Computed values

compound, symmetry, system, theory, remark, result, experimental value
Au3In, Pmmn, "(100) surface, 4.7 Å film", PBE, doubtful: it includes the strain energy of another functional's geometry, surface energy 0.7 J/m², -
wurtzite AlP(10-10) surface, -, t_film = 13.4 Å, PBE, -, ionization potential 5.7 eV, -
In6As2SbP3, Cm, -, PBE, -, mean distance from Sb to its 6 nearest neighbours 2.961 Å; mean distance from P to its 6 nearest neighbours 2.817 Å, -
zinc-blende AlSb(110) surface, -, t_film = 4.4 Å, RPBE+D3, doubtful: it includes the strain energy of another functional's geometry, surface energy 0.6 J/m², -
In4GaSb3P2, Imm2, -, PBE+D3(BJ), doubtful: it includes the strain energy of another functional's geometry, energy of mixing from In4GaP5 and In4GaSb5 in the Imm2 structure 25.52 meV/atom, -
HfZrC2, R-3m, "(11-20) surface, 9.9 Å film", PBE, -, mean distance to the nearest neighbour 2.229 Å; distance between the film's outermost nuclei 8.081 Å; shortest distance between two atoms 2.173 Å, -
matlockite-type BiOI, -, "two-dimensional (2D) nanosheet, 1-layer slab", rev-vdW-DF2, -, mean electron effective mass 0.18 electron masses, -
Mg6S4TeSe, P3, -, PET-MAD-S 1.6 (machine-learned potential), -, bulk modulus 51 GPa, -
Au3AgIn(11-20) surface, "P3m1, no. 156", t_film = 4.6 Å, PBEsol, "doubtful: the k-mesh, or the interpolation on it, may be too coarse", density of states within about 0.2 eV of the Fermi level 0.284 states/eV per atom, -
HfCo2Si(110) surface, "P4/mmm, no. 123", t_film = 5.9 Å, PBEsol, -, surface energy 1.9 J/m², -
LiFeP, P4/nmm, "(100) surface, 5.5 Å film", r2SCAN+rVV10, doubtful: it includes the strain energy of another functional's geometry, surface energy 1.9 J/m², -
CoNiSi4, "P4/mmm, no. 123", "Zn_{Co}, 1 in every 4 substituted", LDA, doubtful: it includes the strain energy of another functional's geometry, substitution energy 3.7 eV, -
wurtzite AlN, "P63mc, no. 186", "C_{N}, 1 in every 24 substituted", LDA, -, theoretical widest gap near the Fermi level 3.420 eV; theoretical gap between filled and empty levels 0.181 eV, "undoped AlN (wurtzite, P63mc): band gap = 6.0 eV (300 K)"
TiSnS4, "P2/m, no. 10", "two-dimensional (2D) nanosheet, N = 2 layers", LDA, doubtful, density of states within about 0.2 eV of the Fermi level 0.210 states/eV per atom, -
In6Ga4P6SbAs3, "Pm, no. 6", -, PBE, -, formation energy -0.2 eV per atom, -
Ge4SSe3, Pmc21, "sheet, 1 layer", rev-vdW-DF2, -, mean distance to the nearest neighbour 2.508 Å; height between the outermost atoms 2.613 Å; lattice constant a 3.900 Å; lattice constant b 8.499 Å, -
ordered Ge0.5Si0.5O2(100) surface, "P-421m, no. 113", t_film = 6.5 Å, HSE06@PBE, -, theoretical band gap 4.7 eV, -
tetragonal LaOCl(100) surface, -, t_film = 10.2 Å, PBEsol, -, ionization potential 5.5 eV, -
Zr2InC MAX phase, P63/mmc, "neutral N interstitial, 32-atom cell", r2SCAN, -, density of states within about 0.4 eV of the Fermi level 0.317 states/eV per atom, -
sillimanite (Al2SiO5), -, -, PBEsol, -, lattice constant a 7.694 Å; lattice constant b 5.790 Å; lattice constant c 7.518 Å, "a = 7.49 Å (sillimanite, approximate, on the paper's own axes)"
ordered Hf0.5Zr0.5N, "P-6m2, no. 187", "neutral V_{N}, 36-atom host supercell", PBEsol, -, mean outward shift of the defect site's first shell of neighbours 0.037 Å; largest shift of a host atom 0.082 Å, -
ordered Sc0.6In0.4N, "C2/m, no. 12", -, PBEsol, -, lowest optical phonon at the zone centre (negative if imaginary) 130.5 cm⁻¹, -
Pt5Au3, "I4/mmm, no. 139", "Pd_{Au} (next to 4 Au and 8 Pt), 1 in every 12 substituted", PBE, -, substitution energy -0.3 eV, -
CdTeMoO6, "P-421m, no. 113", "two-dimensional (2D) nanosheet, 1-layer slab", TPSS, doubtful, hole mass (harmonic mean over directions) 7.846 m_e, -